{"compound": "non-crystalline Si₃N₄ with 4.3 surface NH₂ and 4.3 surface NH per square nanometer", "system": "reaction N-H* + Ru(C6H6)(chd) → N-Ru(chd)(C6H6·H)* (Ru(C6H6)(chd) = (benzene)(1,3-cyclohexadiene)ruthenium), in-plane cell area 1.16 nm², pressure of the gas 10 Pa", "method": "transition-state theory on rev-vdW-DF2//r2SCAN+rVV10", "remark": "this method missed its lab check on sticking probabilities; a lower path may exist; its edge-sharing tetrahedra may be unusually reactive; one patch of a glass that a learned potential made; the product can fall back, so it assumes a further step that takes 1 s; the slab has a lower form; with estimated vibrations", "log10 of the net rate per site in s⁻¹ at 150 °C, ignoring competing reactions": -23.8, "log10 of the net rate per site in s⁻¹ at 250 °C, ignoring competing reactions": -22.2, "log10 of the net rate per site in s⁻¹ at 350 °C, ignoring competing reactions": -21.1, "log10 of the net rate per site in s⁻¹ at 450 °C, ignoring competing reactions": -20.3}
{"compound": "bare Ru(0001) surface", "system": "reaction Hf(NMe2)4 → C8H23HfN4* + H* (by C-H scission; Hf(NMe2)4 = tetrakis(dimethylamido)hafnium) at a full inhibitor layer of benzotriazole (bound by benzotriazole → C6H5N3*; 1.9 per nm²), in-plane cell area 1.57 nm², pressure of the gas 10 Pa", "method": "transition-state theory on r2SCAN+rVV10", "remark": "not checked against measurements; assumes that the H is carried off; with estimated vibrations", "log10 of the net rate per site in s⁻¹ at 150 °C, ignoring competing reactions": 1.7, "log10 of the net rate per site in s⁻¹ at 250 °C, ignoring competing reactions": 0.1, "log10 of the net rate per site in s⁻¹ at 350 °C, ignoring competing reactions": -1.0}
{"compound": "OH-terminated amorphous Al₂O₃ (7.2 OH nm⁻²)", "system": "reaction [C6H13S]* + Mo(CO)6 → [C6H13S]Mo(CO)5* + CO at a full inhibitor layer of hexanethiol (bound by HexSH + OH* → C6H13S* + H2O; 4.5 per nm²), less one molecule per cell,, in-plane cell area 1.11 nm², pressure of the gas 10 Pa", "method": "transition-state theory on HSE06-D3(BJ)//r2SCAN+rVV10", "remark": "not checked against measurements; one patch of a glass that a learned potential made; the slab has a lower form; with estimated vibrations", "log10 of the net rate per site in s⁻¹ at 150 °C, ignoring competing reactions": -24.2, "log10 of the net rate per site in s⁻¹ at 250 °C, ignoring competing reactions": -19.7, "log10 of the net rate per site in s⁻¹ at 350 °C, ignoring competing reactions": -16.5}
{"compound": "methylated amorphous SiO₂ with 2.8 × 10¹⁴ Si-CH₃/cm² and 1.4 × 10¹⁴ OH/cm² (SiOCH model)", "system": "reaction [C4H12NSi]* + Ru(PhEt)(Et-chd) → [C4H12NSi]Ru(PhEt)* + Et-chd (Ru(PhEt)(Et-chd) = (1-ethyl-1,4-cyclohexadiene)(ethylbenzene)ruthenium) at a full inhibitor layer of bis(dimethylamino)dimethylsilane (bound by SiMe2(NMe2)2 + H* → SiC4H12N* + C2H7N; 0.7 per nm²), in-plane cell area 1.45 nm², pressure of the gas 10 Pa", "method": "transition-state theory on optB88-vdW//r2SCAN+rVV10", "remark": "not checked against measurements; from a constrained structure, not a true saddle; one patch of a glass that a learned potential made; other bonds change too; the slab may have a lower form; with estimated vibrations", "log10 of the net rate per site in s⁻¹ at 150 °C, ignoring competing reactions": -25.6, "log10 of the net rate per site in s⁻¹ at 250 °C, ignoring competing reactions": -21.2, "log10 of the net rate per site in s⁻¹ at 350 °C, ignoring competing reactions": -18.2}